Computed values

Within ωB97X-D3(BJ), the exchange reaction SnH2(CH3)2(g) + AlH3(g) → SnH3(CH3)(g) + AlH2(CH3)(g) is found to have a d(Sn–H) of the new bond in the first product of 1.71 Å, a first-product Mayer bond order for the newly created Sn–H bond of 0.95, a net atomic charge of Sn in the first product by Hirshfeld partitioning of 0.39 e, an interatomic distance R(Al-C) of the newly created bond in the second product of 1.95 Å, a BO_Mayer(Al–C) of the new bond in product 2 of 1.07 and a Hirshfeld partial charge q(Al) in the second product of 0.52 e.